low-density amorphous InGaZnO$_4$ (4.75 g/cm³), O atom (of a hydroxyl; neighbours Ga at 1.88 Å (which has 4 O), In at 2.14 Å (5 O); H at 1.002 Å; 1.0 Å from the defect) at interstitial H (charge -1; as a hydroxyl; nearest metals Ga at 2.4 Å, Zn at 2.7 Å, In at 2.7 Å, In at 2.9 Å and Ga at 2.9 Å)
functional: HSE06 on r²SCAN geometries
remark: such values missed their lab check; a learned potential made the glass; it may ionize in a larger cell; metals trap two of the electrons, and in HSE06 such forms are almost never as stable as charge +1
¹⁷O quadrupole coupling C_Q (eQV_zz/h): 6.72 MHz
quadrupolar asymmetry parameter η$_Q$: 0.28